When a substitutional Ca impurity at the C site in 4H-carborundum (4H polytype, hexagonal C site, charge state +2, Ca relaxed off-center, free-carrier scattering neglected, defect concentration 1×10²⁰ cm⁻³, RTA at 300 K) is calculated with HSE06 (partly with r2SCAN force constants) + T-matrix and Boltzmann transport (remark: the same calculation in r2SCAN missed its lab check on dopants that give free carriers; the defect's scattering is probably a little low; may not be converged in the phonon mesh; rough, as its electronic state depends on the k-points), the phonon frequency (below which 50% of the heat is carried) is 2.1 THz and the phonon mean free path (below which 50% of the heat is carried) is 1900 nm.
When a substitutional Ni impurity at the Ga site in alpha-gallium sesquioxide (charge state -1, 2 unpaired electrons, free-carrier scattering neglected, defect concentration 1 × 10²⁰ cm⁻³, T = 300 K, RTA) is calculated with HSE06 (partly with r2SCAN force constants) + T-matrix and Boltzmann transport (remark: the same calculation in r2SCAN missed its lab check on dopants that give free carriers; the defect's scattering is probably a little low; leaves out scattering by the defect's spin or reorientation), the phonon frequency (below which 50% of the heat is carried) is 2.6 THz and the phonon mean free path (below which 50% of the heat is carried) is 60 nm.